Calculated properties

- CdZn$_{4}$Se$_{5}$ (cadmium zinc selenide) in R3m, (11$\bar{2}$0) slab, 8.1-Å-thick slab: PET-MAD-S 1.6+D3(BJ) (machine-learned potential) specific surface energy 0.53 J/m^2